Simulation summary

Q: What does HSE06 hybrid DFT give for RuRh3Ga4 (P4/mmm)?
A: The volume is 13.4 A^3/atom.

Q: What does r2SCAN meta-GGA give for InAl₂NAs₂ (P3m1, no. 156) (-0.5% isotropic strain within the (0001) plane)?
A: The frequency of the lowest Γ-point optical mode (negative values denote imaginary frequencies) is 58.68 1/cm.

Q: What does PET-MAD-S 1.6+D3(BJ) (machine-learned potential) give for Cd₃Zn₃SeTe₅ (P3m1, no. 156) (+3% uniaxial deformation along [0001], cell otherwise fixed)?
A: The strain energy E_s is 7.285 meV/atom and the applied uniaxial stress (σ > 0 for tension) is 2.534 GPa.

Q: What does r2SCAN meta-GGA give for K₂Mg₃PbP₄ (C222, no. 21) (remark: without LO-TO splitting)?
A: The highest Γ-point phonon frequency is 350 1/cm.

Q: What does GGA-PBEsol give for K₃LuNb₂O₈ (P-3m1, no. 164)?
A: The frequency of the lowest Γ-point optical mode (negative values denote imaginary frequencies) is -27.20 1/cm, the average electronic part of the relative permittivity is 3.326, the orientationally averaged refractive index in the long-wavelength limit is 1.824 and the double refraction (n_e − n_o) is 0.030.

Task: estimate the GGA-PBEsol result for ZrHgS₂ (R-3m, no. 166).
Answer: single-crystal elastic constant C44 5.09 GPa and ν_VRH 0.228

Q: What does GGA-PBEsol give for Rh₂CoAl₄ (R-3m, no. 166)?
A: The mean density of states in a window of roughly ±0.2 eV centred on E_F is 0.568 states/eV per atom, the Voigt–Reuss–Hill shear modulus is 69.93 GPa, the Hill Young's modulus E_H is 184.0 GPa, the single-crystal elastic constant C11 is 282.2 GPa, the single-crystal elastic constant C12 is 118.7 GPa and the single-crystal elastic constant C13 is 108.5 GPa.

Q: What does MACE-MPA-0 (machine-learned potential) give for TiRhCu (I4mm, no. 107)?
A: The ΔH_f is -0.50 eV atom⁻¹.

Task: estimate the GGA-PBEsol result for TaAu (Cmcm, no. 63).
Answer: bulk elastic modulus 213 GPa

Task: estimate the HSE06 hybrid DFT result for Ta₂Ru₂VN₅ (P-6m2, no. 187).
Answer: calculated energy band gap 0.00 eV

Task: estimate the DFT-LDA result for YZn2Ge (P4/mmm) (+1.6% biaxial strain in the (001) plane).
Answer: mean density of states in a window of roughly ±0.2 eV centred on E_F 0.278 states/eV per atom, ⟨v_F⟩ 9.012 10⁵ m/s, strain energy E_s 6.421 meV/atom and average in-plane normal stress (+ tensile, − compressive) 3.463 GPa

Q: What does PET-OMat-S+D3(BJ) (machine-learned potential) give for Cs₂RbTlCl₄ (I4/mmm, no. 139)?
A: The Voigt–Reuss–Hill shear modulus is 7.01 GPa, the Hill Young's modulus E_H is 18.36 GPa, the single-crystal elastic constant C11 is 37.50 GPa, the single-crystal elastic constant C12 is 5.25 GPa, the single-crystal elastic constant C13 is 5.49 GPa and the single-crystal elastic constant C33 is 37.37 GPa.

Q: What does r2SCAN meta-GGA give for Na₄H₄TeS₃ (Cm, no. 8) (remark: doubtful: two programs disagree under PBEsol)?
A: The frequency of the lowest Γ-point optical mode (negative values denote imaginary frequencies) is -275.8 1/cm.

Q: What does GGA-PBEsol give for YAlO₃ perovskite ([100] axis strained uniaxially by +2.4%) (remark: without LO-TO splitting)?
A: The highest Γ-point phonon frequency is 702 1/cm.

Task: estimate the HSE06 hybrid DFT result for NaRbKAs (F-43m).
Answer: volumetric mass density 2.721 g/cm3, average distance from each atom to its closest neighbor 3.533 Å, a-axis lattice constant 8.159 Å and average distance from the Na site to its 8 nearest neighbors 3.533 Å

Q: What does N12 give for CaZnSn (C2/m)?
A: The ΔH_f is -0.41 eV atom⁻¹.